Calculated properties

monoclinic Cu2SiSe3 [Cc]
functional: DFT-r2SCAN
bulk modulus: 72 GPa

orthorhombic Co3Ni4Pt4 [Immm]
functional: DFT-r2SCAN
volume: 12.6 Å3/atom